Simulation summary

[MACE-MPA-0 (machine-learned potential)] Ag1 Au2 Cu1 In2 (space group C2): minimum optical phonon frequency ω_min at the Γ point (imaginary modes negative) = 23.31 cm⁻¹
[rVV10] Hf1 Te2 (space group P6₃mc), at 4.5 GPa: minimum optical phonon frequency ω_min at the Γ point (imaginary modes negative) = 26.84 cm⁻¹
[PET-OMAD-S (machine-learned potential)] Cu1 S3 Sr1 Y1 (space group Cmcm): minimum optical phonon frequency ω_min at the Γ point (imaginary modes negative) = 67.57 cm⁻¹
[PET-OMAD-S (machine-learned potential)] Al3 Ga4 N3 Sb4 (space group R3m): minimum optical phonon frequency ω_min at the Γ point (imaginary modes negative) = 26.80 cm⁻¹